Computed values

KAlTi$_2$O$_6$ [Amm2, #38], on the lattice of KAlZr2O6 by PBEsol -> average distance from each atom to its closest neighbor 1.906 Å, average nearest-neighbor distance at the 4-coordinate Ti site 1.894 Å
IrNiSi$_2$ [Pmn2$_1$, #31] by MACE-MPA-0 (machine-learned potential) -> enthalpy of formation -0.62 eV per atom